DFT results

Crystal  Symmetry  System  Theory  Remark  Heat of formation [eV atom⁻¹]  experiment
Zn3MgS4  No. 31  -  GGA-PBEsol  -  -0.96  -
Mg5CaTe6  No. 8  -  MS2  doubtful: it includes the strain energy of another functional's geometry  -1.01  -
PdZnAl4  I422  -  PET-OMAD-S (machine-learned potential)  -  -0.29  -
TiSiO4 (titanium orthosilicate)  No. 31  -  LDA  doubtful: it includes the strain energy of another functional's geometry  -3.26  -
beta1-AlCu3  -  -  PET-MAD-S 1.6 (machine-learned potential)  -  -0.18  AlCu3 (phase not stated): formation enthalpy -16.8 kcal/mol (298 K)
Bi4Sb2S9  -  ultrathin sheet  GGA-PBEsol  -  -0.33  -
WBa2TeO8  No. 82  -  GGA-PBE  doubtful: it includes the strain energy of another functional's geometry  -2.13  -
TaNb2TiO8  No. 6  -  r²SCAN  -  -2.97  -
AlGaO3  No. 148  -  rSCAN  doubtful: it includes the strain energy of another functional's geometry  -2.68  -
AuPd2Mn3  No. 65  -  MACE-MPA-0 (machine-learned potential)  doubtful: it relaxed to a cell whose proportions differ from the given one's by over 8%  -0.17  -
AlGaN2  No. 156  -  GGA-PBEsol  -  -1.05  -
MnP-type nickel monosilicide  No. 62  -  GGA-PBEsol  doubtful: it includes the strain energy of another functional's geometry  -0.58  formation enthalpy -20.6 kcal/mol, or -0.447 eV/atom (298 K)
Cd3Zn2S3TeSe  P1  -  GGA-PBE  doubtful: it includes the strain energy of another functional's geometry  -0.62  -
HfSSe  P21/m  -  PBE+D3(BJ)  -  -1.51  -
Tl2Ti2AsPSe10  Cm  -  GGA-PBEsol  doubtful: it includes the strain energy of another functional's geometry  -0.47  -
HfPtSi  Pnma  -  LAK  doubtful: it includes the strain energy of another functional's geometry  -1.11  -
InBP2  No. 160  -  revPBE  doubtful: it includes the strain energy of another functional's geometry  0.17  -
Pt2NiPd2  Cm  -  PET-OMat-S (machine-learned potential)  -  -0.03  -
Fe2Ni  C2/m  -  r²SCAN  doubtful: it includes the strain energy of another functional's geometry  0.00  -
GaInSe2  No. 156  ultrathin sheet, 1-layer  r2SCAN+D3(BJ)  doubtful: it includes the strain energy of another functional's geometry  -0.59  -
SnPbO2  -  sheet  r2SCAN+rVV10  doubtful: it includes the strain energy of another functional's geometry  -1.35  -
Si5Ge2CSn2  No. 44  -  GGA-PBEsol  -  0.30  -
Co2Li  No. 194  -  GGA-PBEsol  -  0.21  -
HgLu2S4  No. 227  -  GGA-PBEsol  -  -1.56  -
Li12Hg3Ag  No. 221  -  PW91  -  -0.33  -
Sn2S3Se  No. 166  -  GGA-PBE  -  -0.45  -
Al2Ga2AsSb3  No. 6  -  PET-OMAD-S (machine-learned potential)  -  -0.17  -
PdPt3Mo2  No. 25  -  GGA-PBE  doubtful: it includes the strain energy of another functional's geometry  -0.30  -
TiAs (titanium arsenide)  No. 194  -  r²SCAN  doubtful: it includes the strain energy of another functional's geometry  -1.07  -
Al3CuNi2  No. 65  -  MACE-MPA-0 (machine-learned potential)  -  -0.51  -
Zr3Hf  No. 187  -  GGA-PBE  doubtful: it includes the strain energy of another functional's geometry  0.00  -
CuRu3  No. 187  -  GGA-PBE  -  0.11  -